Calculated properties

| formula | space group | theory | DOS within ~0.4 eV of EF [states/eV per atom] | highest spin moment of any atom [μ_B] | magnitude of the largest atomic orbital magnetic moment [μ_B] | measured |
|---|---|---|---|---|---|---|
| orthorhombic uranium arsenide UAs2 | Pnma | r²SCAN+SOC | 0.804 | 1.907 | 1.166 | UAs2 (P4/nmm): ordered moment 1.6 μB (for U, 4.2 K) |